Calculated properties

Compound & Symmetry & System & Theory & Remark & Result \\
\hline
CrB-type CaSi & - & grain-boundary-free, perfectly rough surfaces (p = 0), orientationally averaged & r²SCAN + a Boltzmann size-effect model & not checked against measurements; its bulk resistivity comes from a calculation that missed its lab check & ρ$_{film}$ (5 nm, 295 K) 80.8 uOhm cm; ρ$_{film}$ (10 nm, 295 K) 62.2 uOhm cm; ρ$_{film}$ (20 nm, 295 K) 52.2 uOhm cm; ρ$_{film}$ (50 nm, 295 K) 46.2 uOhm cm \\
single Ti atom on freestanding 1T-ZrS$_{2}$ monolayer with one S vacancy in the top S layer & - & - & HSE06+rVV10 on r²SCAN+rVV10 geometries & not checked against measurements; may not be converged; a trap on the path costs more to leave; from below, a trap on the path costs more to leave & crossing barrier from the upper face to the lower face, with the landed adatom as initial state 1.21 eV; crossing barrier from the lower face to the upper face, with the landed adatom as initial state 1.93 eV \\
gaseous BCl3(NHMe2) & - & name: trichloro(dimethylamine)boron & binary-encounter-Bethe (BEB) theory on Hartree-Fock orbitals with an ωB97M-V threshold & not checked against measurements & total electron-impact ionization cross section Q$_{ion}$(12 eV) 0.345 Å²; total electron-impact ionization cross section Q$_{ion}$(15 eV) 2.21 Å²; total electron-impact ionization cross section Q$_{ion}$(20 eV) 6.29 Å²; total electron-impact ionization cross section Q$_{ion}$(30 eV) 12.3 Å²; total electron-impact ionization cross section Q$_{ion}$(50 eV) 17.5 Å²; total electron-impact ionization cross section Q$_{ion}$(70 eV) 18.6 Å² \\
surface decomposition of Ru(CO)* to Ru* + CO* over Ru(0001) & - & - & optB88-vdW//rev-vdW-DF2 & this method puts whole depositions too far uphill & reaction energy at infinite separation of the adsorbed species -0.22 eV \\
F interstitial in 1:2:1 (In:Ga:Zn) amorphous In-Ga-Zn oxide & - & site of a twofold-coordinated fluoride anion at charge -1, F–Ga distances of 1.89 and 2.21 Å, Fermi energy at the conduction band edge, with respect to ½F$_{2}$ & HISS & a learned potential made the glass; not checked against measurements; one site in one model & charged-state formation energy (q = -1) -4.02 eV \\
GaN & P63mc & Sb on N's site at the I1 stacking fault on (0001), charge 0 & HSE06 on r²SCAN geometries & not checked against measurements & E$_{seg}$ at the site nearest the fault plane, negative for binding -0.086 eV; segregation energy at the lowest-energy site near the fault (negative = bound) -0.092 eV \\
tetragonal PdO & P42/mmc & r2SCAN structure & r2SCAN & it has a gap, or nearly one, in some functional, so may be no metal & ρ₀λ product along a (constant mean free path approximation) 59.3 ×10⁻¹⁶ Ω m²; resistivity–mean free path product for transport along c, constant-λ approximation 87.7 ×10⁻¹⁶ Ω m²; resistivity-mean free path product ρλ in the constant-λ approximation (from the orientationally averaged conductivity) 66.5 ×10⁻¹⁶ Ω m² \\
second transition state in the aqueous cleavage of the Ge-N bond of Ge(OH)3-NHGeH3 (a cluster model of germanium oxynitride) by H3PO4 & - & 3 further explicit waters, etchant at 1 mol/L, associative path; at this point: Ge-N breaks & B3LYP-D4/C-PCM & - & Ge–N distance to the leaving group 2.885 angstrom; imag. freq. (abs. value) 109 1/cm \\
gas-phase MoCl$_{2}$(NH$_{2}$) fragmentation yielding MoCl$_{2}$ and NH$_{2}$ & - & - & r²SCAN-D4//ωB97X-D3(BJ) & not checked against measurements & BDE at 0 K 3.58 eV \\
Σ55 (756)[11-2] symmetric tilt grain boundary in bcc W & - & - & r2SCAN & this method missed its lab check & GBE 2.746 J m⁻²; V$_{exc}$ per unit area 0.31 angstrom \\
rutile TiO$_{2}$ with 2 Ti replaced by Ga and 1 oxygen vacancy in a supercell of 8 formula units & - & film orientation: (110), biaxial strain: -2%, space group: Cm, configuration: lowest in energy found, axes: ideal rutile cell with a ≤ b & PBEsol on r²SCAN+rVV10 geometries & not checked against measurements; for one orientation of the dopants & mean Born effective charge Z*$_{aa}$ of Ga 3.19 e; average Z*$_{bb}$(Ga) 3.19 e; ⟨Z*$_{cc}$⟩ of Ga 3.93 e; mean Born effective charge Z*$_{aa}$ of Ti 5.69 e; average Z*$_{bb}$(Ti) 5.69 e; ⟨Z*$_{cc}$⟩ of Ti 6.44 e \\
one Al atom dissolved in the fluorosilicate dielectric (SiOF) with 7% F & - & net charge +1, Fermi energy at midgap, cell average over ground-state sites & DD-PBE0 on r²SCAN geometries & not checked against measurements; the glass is a bond-switching model & incorporation energy relative to an isolated Al atom -2.64 eV \\
amorphous In-Ga-Zn oxide (In:Ga:Zn = 1:1:2) & - & O atom (of a hydroxyl; neighbours Zn at 2.08 Å (which has 5 O), Zn at 2.10 Å (4 O), In at 2.35 Å (3 O); H at 0.969 Å; 0.97 Å from the defect) at interstitial H (charge -1; as a hydroxyl; nearest metals Zn at 2.3 Å, Zn at 2.5 Å, Zn at 2.6 Å, In at 2.9 Å and Zn at 2.9 Å) & r²SCAN ΔSCF & a learned potential made the glass; it may ionize in a larger cell; metals trap two of the electrons, and in HSE06 such forms are almost never as stable as charge +1; includes a lasting rearrangement of the glass; without the cell's charged background, about 0.2 eV higher per unit of positive charge & O 1s BE shift vs. mean O BE of the defect-free film 1.24 eV \\
amorphous In-Ga-Zn oxide (In:Ga:Zn = 1:3:6) & - & O atom (of a hydroxyl; neighbours Zn at 1.98 Å (which has 4 O), In at 2.13 Å (5 O); H at 0.970 Å; 0.97 Å from the defect) at an O vacancy holding two H (charge +2; as one H on metal and a hydroxyl; the missing O was bonded to 1 Ga and 3 Zn; nearest metals Ga at 1.8 Å, Zn at 2.1 Å, Zn at 2.3 Å, Zn at 2.8 Å and Zn at 3.3 Å) & LAK on r²SCAN geometries & such values missed their lab check; a learned potential made the glass; the structure isn't a minimum in HSE06; the sign means little, as η is near 1 & C_Q(¹⁷O) -7.19 MHz; quadrupole asymmetry parameter η 0.97 \\
the gas-phase dissociation Ni(MeCp) → Ni + MeCp & - & - & ωB97M-V//ωB97X-D3(BJ) & not checked against measurements; unsure, as CCSD(T) disagrees & BDE at 0 K 2.79 eV \\
an O vacancy with added H near the interface of amorphous HfO2 on amorphous In3GaZn2O8 & - & 2.9 Å into the amorphous In3GaZn2O8 from interface 1 & r2SCAN & one site in one model; one charge is only metastable; the glass itself may hold the carrier; the passivant doesn't stay bonded at the defect; includes a wider rearrangement of the stack; its depth differs with its charge; the same calculation in HSE06 missed its lab check & ε(+3/+1) − E$_{VBM}$, a-In$_{3}$GaZn$_{2}$O$_{8}$ 1.67 eV \\